Calculated properties

- cubic TiNiCuAl (F4̄3m, no. 216), 12 GPa: PET-OMAD-S (machine-learned potential) lowest optical phonon at the zone centre (negative if imaginary) 151.2 cm⁻¹
- L12 VRh₃, under uniaxial strain of +1.5% in the [111] direction: HSE12 lowest optical phonon at the zone centre (negative if imaginary) 94.86 cm⁻¹
- orthorhombic Mg₃ZnO₄ (Imm2, no. 44), 4 GPa: PET-OMat-S (machine-learned potential) volume 11.2 Å³/atom
- Cr3Si-type Ti₃Pt: r2SCAN lowest optical phonon at the zone centre (negative if imaginary) 116.5 cm⁻¹
- tetragonal CoSn₂ (I4/mcm, no. 140): HISS calculated band gap 0.00 eV
- tetragonal HfSnO₄ (I4₁/amd, no. 141): WC lowest optical phonon at the zone centre (negative if imaginary) -46.87 cm⁻¹
- white tin (Sn), under uniaxial strain of +3% in the [110] direction: r2SCAN density of states within about 0.2 eV of the Fermi level 0.456 states/eV per atom, mean Fermi velocity 13.27 10⁵ m/s, Drude plasma energy (mean over directions) 9.027 eV, resistivity times mean free path, ρλ (mean over directions) 8.735 10⁻¹⁶ Ω m², energy relative to the unstrained cell 4.585 meV/atom, uniaxial stress, positive in tension 1.778 GPa
- orthorhombic Si₂CN₄ (Aea2, no. 41), +2.25% [001]/[100] shear strain: G0W0+BSE binding energy of the lowest direct exciton 1.552 eV, refractive index at 589 nm with excitons 1.851
- monoclinic Hf₂SnSSe₅ (Cm, no. 8): vdW-DF2 calculated band gap 0.00 eV
- MgPd2Zn3 (P6/mmm): HSEsol calculated band gap 0.00 eV
- rhombohedral Sc₂Sb₂S₃Te₃ (R3̄m, no. 166): r2SCAN+D3(BJ) lowest optical phonon at the zone centre (negative if imaginary) 17.53 cm⁻¹
- RbCaH2F (P4/mmm), -0.8% uniaxial strain along [100]: r2SCAN lowest optical phonon at the zone centre (negative if imaginary) 73.48 cm⁻¹, mean electronic relative permittivity 2.647, long-wavelength refractive index (mean over directions) 1.627